Computed values

compound & case & theory & remark & result \\
\hline
the gas-phase ligand exchange VOCl3 + Al(C2H5)3 → VO(C2H5)Cl2 + Al(C2H5)2Cl & - & transition-state theory with Eckart tunneling on PBE0-D3(BJ)//ωB97X-D3(BJ) & not checked against measurements; a lower saddle may exist; one step's saddle wasn't found in DFT; overstated, as the saddle lies below the reactants & log10 k_HPL at 100 °C (k in cm³/molecule/s) -13.1; log10 k_HPL at 200 °C (k in cm³/molecule/s) -13.7; log10 k_HPL at 300 °C (k in cm³/molecule/s) -14.0; log10 k_HPL at 400 °C (k in cm³/molecule/s) -14.3 \\
the gas-phase protolysis RuCl2(CO)3 + N2H4 → Ru(NH2NH)Cl(CO)3 + HCl & - & transition-state theory with Eckart tunneling on PW6B95-D3(BJ)//ωB97X-D3(BJ) & the same calculation in ωB97M-V missed its lab check on rates; overstated, as the saddle lies below the reactants; the pair may be trapped as a complex & log10 k_HPL at 100 °C (k in cm³/molecule/s) -11.3; log10 k_HPL at 200 °C (k in cm³/molecule/s) -12.0; log10 k_HPL at 300 °C (k in cm³/molecule/s) -12.4; log10 k_HPL at 400 °C (k in cm³/molecule/s) -12.7 \\
vapor-phase conversion of Co(CH2CHCH2)(CO)3 to Co(N(CH3)2)(CO)3 by protonolysis with HN(CH3)2 (byproduct CH3CHCH2) & - & transition-state theory with Eckart tunneling on PBE0-D3(BJ)//ωB97X-D3(BJ) & the same calculation in ωB97M-V missed its lab check on rates; needs a change of spin, so may be far slower & triplet-channel log₁₀[k∞(100 °C)/(cm³ molecule⁻¹ s⁻¹)] -29.0; triplet-channel log₁₀[k∞(200 °C)/(cm³ molecule⁻¹ s⁻¹)] -25.7; triplet-channel log₁₀[k∞(300 °C)/(cm³ molecule⁻¹ s⁻¹)] -23.5; triplet-channel log₁₀[k∞(400 °C)/(cm³ molecule⁻¹ s⁻¹)] -21.9 \\
the gas-phase ligand exchange MoO2(CH3)Br + Al(CH3)3 → MoO2(CH3)2 + Al(CH3)2Br & - & transition-state theory with Eckart tunneling on r2SCAN-D4//ωB97X-D3(BJ) & not checked against measurements; a lower saddle may exist; overstated, as the saddle lies below the reactants & log10 k_HPL at 100 °C (k in cm³/molecule/s) -11.5; log10 k_HPL at 200 °C (k in cm³/molecule/s) -12.5; log10 k_HPL at 300 °C (k in cm³/molecule/s) -13.1; log10 k_HPL at 400 °C (k in cm³/molecule/s) -13.5 \\
protolytic elimination of HI from MoI4 + HCOOH to form Mo(HCOO)I3 in the gas phase & - & transition-state theory with Eckart tunneling on PBE0-D3(BJ)//ωB97X-D3(BJ) & the same calculation in ωB97M-V missed its lab check on rates & log10 k_HPL at 100 °C (k in cm³/molecule/s) -19.4; log10 k_HPL at 200 °C (k in cm³/molecule/s) -18.2; log10 k_HPL at 300 °C (k in cm³/molecule/s) -17.4; log10 k_HPL at 400 °C (k in cm³/molecule/s) -16.8 \\
vapor-phase ligand metathesis of W(CH3)6 with BH3 giving WH(CH3)5 and BH2CH3 & - & transition-state theory with Eckart tunneling on PBE0-D3(BJ)//ωB97X-D3(BJ) (ωB97X-V for some structures) & not checked against measurements; overstated, as the saddle lies below the reactants & log10 k_HPL at 100 °C (k in cm³/molecule/s) -12.5; log10 k_HPL at 200 °C (k in cm³/molecule/s) -12.7; log10 k_HPL at 300 °C (k in cm³/molecule/s) -12.7; log10 k_HPL at 400 °C (k in cm³/molecule/s) -12.7 \\
the gas-phase protolysis RuOF3I + HI → RuOF2I2 + HF & - & transition-state theory with Eckart tunneling on CCSD(T)//ωB97X-D3(BJ) & the same calculation in ωB97M-V missed its lab check on rates; its basis overbinds saddles with such heavy atoms, so the barrier is probably too low & log10 k_HPL at 100 °C (k in cm³/molecule/s) -17.4; log10 k_HPL at 200 °C (k in cm³/molecule/s) -16.6; log10 k_HPL at 300 °C (k in cm³/molecule/s) -16.1; log10 k_HPL at 400 °C (k in cm³/molecule/s) -15.7 \\
gas-phase abstraction Rh(EtCp)(chd) + Br → Rh(cyclo[CH2CHCHCHCHCH])(EtCp) + HBr & chd: 1,3-cyclohexadiene & transition-state theory with Eckart tunneling on r2SCAN-D4//ωB97X-D3(BJ) & not checked against measurements; overstated, as the saddle lies below the reactants & log10 k_HPL at 100 °C (k in cm³/molecule/s) -9.6; log10 k_HPL at 200 °C (k in cm³/molecule/s) -9.5; log10 k_HPL at 300 °C (k in cm³/molecule/s) -9.5; log10 k_HPL at 400 °C (k in cm³/molecule/s) -9.4 \\
vapor-phase conversion of MoF5 to Mo(CH3N(CH3)NH)F4 by protonolysis with (CH3)2NNH2 (byproduct HF) & - & transition-state theory with Eckart tunneling on PW6B95-D3(BJ)//ωB97X-D3(BJ) & the same calculation in ωB97M-V missed its lab check on rates; overstated, as the saddle lies below the reactants & log10 k_HPL at 100 °C (k in cm³/molecule/s) -9.5; log10 k_HPL at 200 °C (k in cm³/molecule/s) -9.6; log10 k_HPL at 300 °C (k in cm³/molecule/s) -10.3; log10 k_HPL at 400 °C (k in cm³/molecule/s) -11.1 \\
the gas-phase protolysis BCl2CH3 + HCl → BCl3 + CH4 & - & transition-state theory with Eckart tunneling on ωB97M-V//ωB97X-D3(BJ) & this method missed its lab check on rates & log10 k_HPL at 100 °C (k in cm³/molecule/s) -31.9; log10 k_HPL at 200 °C (k in cm³/molecule/s) -28.0; log10 k_HPL at 300 °C (k in cm³/molecule/s) -25.4; log10 k_HPL at 400 °C (k in cm³/molecule/s) -23.6 \\
the gas-phase ligand exchange Ir(Me-amd)(CO)2 + AlH3 → IrH(CO)2 + AlH2(Me-amd) & Me-amd: N,N'-dimethylacetamidinate & transition-state theory with Eckart tunneling on PW6B95-D3(BJ)//ωB97X-D3(BJ) & not checked against measurements; in ωB97M-V at 300 °C it's limited by collisions, so only an upper bound; one step's saddle wasn't found in DFT; part of the path wasn't followed, so the barrier may be higher; overstated, as the saddle lies below the reactants; the pair may be trapped as a complex & log10 k_HPL at 100 °C (k in cm³/molecule/s) -9.4; log10 k_HPL at 200 °C (k in cm³/molecule/s) -9.3; log10 k_HPL at 300 °C (k in cm³/molecule/s) -9.3; log10 k_HPL at 400 °C (k in cm³/molecule/s) -9.3 \\
gas-phase insertion Si(CH3)3(N(CH3)2) + SiHCl → CH3N(CH3)Si(CH3)2SiHClCH3 & - & transition-state theory with Eckart tunneling on PBE0-D3(BJ)//ωB97X-D3(BJ) & the same calculation in ωB97M-V missed its lab check on rates; may be far slower at low pressure & log10 k_HPL at 100 °C (k in cm³/molecule/s) -20.5; log10 k_HPL at 200 °C (k in cm³/molecule/s) -19.5; log10 k_HPL at 300 °C (k in cm³/molecule/s) -18.9; log10 k_HPL at 400 °C (k in cm³/molecule/s) -18.4 \\